Computed values

## Hf3MoW2N6 (P-62m)
vdW-DF-C09 results
remark: doubtful: it includes the strain energy of another functional's geometry
energy relative to the composition-weighted average of HfWN2 and HfMoN2 in their P-6m2 forms: -1.692 meV/atom